crystal & space group & functional & remark & result \\
\hline
film of hexagonal CdS(0001)A on Na$_{2}$Se(111) & - & r2SCAN+rVV10 & - & work of separation (WoS) 0.702 J/m²; shortest nearest-neighbour distance across the interface 2.75 Å; interfacial dipole 1.82 eV \\
film of hexagonal Co(0001) on A15 W(111) & - & r2SCAN+rVV10 & - & work of separation (WoS) 4.94 J/m²; shortest nearest-neighbour distance across the interface 2.42 Å; contact potential 0.754 eV \\
film of Mo(100) on TiTc(100), lattice match 4 & - & r2SCAN+rVV10 & - & work of separation (WoS) 8.35 J/m²; shortest nearest-neighbour distance across the interface 2.64 Å; contact potential -0.172 eV \\
AlAs0.625P0.375/Hg0.5Zn0.5S on Ge(110) & - & HSE06 with spin–orbit coupling & this method failed a lab check: barrier for electrons & ΔE$_{c}$ (Hg$_{0.5}$Zn$_{0.5}$S relative to AlAs$_{0.625}$P$_{0.375}$) -0.926 eV \\
film of HfC(100) on ZnO(10-10) & - & r2SCAN+rVV10 & this method failed a lab check: work of separation & work of separation (WoS) 1.52 J/m² \\
In$_{0.5}$Ga$_{0.5}$As/In$_{0.1875}$Al$_{0.0625}$Ga$_{0.75}$As heterostructure on a (001) In$_{0.25}$Al$_{0.75}$As substrate & - & HSE06 with spin–orbit coupling & - & ΔE$_{c}$ (In$_{0.1875}$Al$_{0.0625}$Ga$_{0.75}$As relative to In$_{0.5}$Ga$_{0.5}$As) 0.171 eV; ΔE$_{v}$ (In$_{0.5}$Ga$_{0.5}$As relative to In$_{0.1875}$Al$_{0.0625}$Ga$_{0.75}$As) 0.0875 eV; calculated bandgap of In$_{0.5}$Ga$_{0.5}$As 0.727 eV; calculated bandgap of In$_{0.1875}$Al$_{0.0625}$Ga$_{0.75}$As 0.985 eV \\
film of Li$_{3}$PO$_{4}$(100) on LuNbO$_{4}$(110) & - & r2SCAN+rVV10 & - & work of separation (WoS) 1.06 J/m²; shortest nearest-neighbour distance across the interface 1.88 Å; interfacial dipole -0.291 eV \\
CuNaS$_{7}$Si$_{3}$ & P3$_{1}$ & DFT-r2SCAN & - & misfit strain for the best simple symmetry-preserving match to GaAs(111) 2.0 % \\
1L-PtTe$_{2}$ on a Ti$_{3}$C$_{2}$Cl$_{2}$ electrode & - & r2SCAN+rVV10 & - & unrelaxed separation energy per unit area 0.236 J/m²; vertical distance between the monolayer and the surface 3.60 Å; work function Φ of the contact 4.53 eV; vacuum-level shift ΔE$_{vac}$ upon sheet adsorption 0.108 eV \\
film of AlN(10-10) on BaAu$_{2}$O$_{4}$(100) & - & r2SCAN+rVV10 & - & work of separation (WoS) 2.54 J/m²; shortest nearest-neighbour distance across the interface 1.72 Å; interfacial dipole -0.632 eV \\
Al$_{24}$Ho$_{4}$Pt$_{9}$ & P-1 & DFT-r2SCAN & 4f levels left out & calculated bandgap 0.00 eV \\
film of RuO$_{2}$(100) on t-HfO$_{2}$(100) & - & r2SCAN+rVV10 & this method failed a lab check: work of separation & work of separation (WoS) 1.58 J/m² \\
ordered Hg$_{0.875}$Cd$_{0.125}$Ga$_{2}$O$_{4}$ & P-43m & DFT-r2SCAN & - & shear modulus of elasticity 51 GPa; Young's modulus 139 GPa \\
film of Ir$_{3}$Si(001) on HfN(100) & - & r2SCAN+rVV10 & - & work of separation (WoS) 4.33 J/m²; shortest nearest-neighbour distance across the interface 2.68 Å; contact potential 3.25 eV \\
Cu$_{2}$Lu$_{2}$OZr$_{2}$ & I4/mmm & DFT-r2SCAN & - & volume per atom 18.6 Å^3/atom \\
gahnite (Al$_{2}$O$_{4}$Zn) & - & DFT-r2SCAN & - & calculated bandgap 4.77 eV \\